Within SevenNet-l3i5 (machine-learned potential), Na₃Ta₂SbO₉ (space group P3̄m1) (remark: doubtful: the cell and its end members may not have kept one structure) is found to have an energy relative to the composition-weighted average of NaTaO₃ and NaSbO₃ in their Pm3̄m forms of -25.93 meV atom⁻¹. Within PBE+D3(BJ), a neutral oxygen interstitial in silicon(IV) oxide (SiO₂) (space group P3₁21) (27 atoms per supercell) is found to have a calculated maximum bandgap in the neighbourhood of the Fermi energy of 5.099 eV and a calculated gap between the highest occupied and lowest unoccupied levels of 5.099 eV. Experiment gives undoped SiO2 (quartz, P3121) a band gap of 9.0 eV (approximate). A neutral oxygen vacancy defect (next to 1 Ga and 3 Sc) in ScInGa₂O₆ (space group P3̄m1) (30-atom simulation cell, with respect to the elemental phases) was studied in GGA-PBEsol, where its formation energy equals 5.37 eV. The (110) surface of zinc-blende BP (space group F-43m) (8.0 Å film) was studied in SCAN, where its E_vac − E_CBM equals 5.12 eV.